First-principles data

When an ordered monolayer of the alkene C6H12 (Si-H* + R-CH=CH2 → Si-CH2CH2R*, R = butyl) on Si(100)-(2×1), with one H on each dimer atom (3.38 molecules per nm², 2 per cell) is calculated with optB88-vdW on rev-vdW-DF2 geometries (remark: this kind of calculation missed its lab check; such changes were mostly too negative), the work function change upon coating (vacuum level shift, no band bending) is -0.70 eV.
We ran ωB97X-D3(BJ) on the gas-phase ligand exchange WCl6 + BH3 → WHCl5 + BH2Cl and found that its S(products) − S(reactants) at 298 K and 1 bar is 46.9 J/(mol K) and its zero-point energy correction to the reaction enthalpy is 6.6 kJ mol⁻¹.
We ran LAK + defect scattering theory on Cu on Ru's site in Ru in P63/mmc and found that its Δρ0,avg/c in the dilute limit is 5.07 μΩ cm per at.%.
When a Li interstitial (Liᵢ) in zirconium(IV) oxide in P4₂/nmc, #137 is calculated with r²SCAN, the Bader charge of the Li atom in charge state +1 is 0.87 e.